Simulation summary

SevenNet-0 (machine-learned potential) predicts that RhCo2Pt (I-4m2) has a volume of 13.1 Å³ per atom.

hybrid DFT (HSE06) predicts that BaCaCuN (Cmcm) has an energy of formation of -0.38 eV per atom.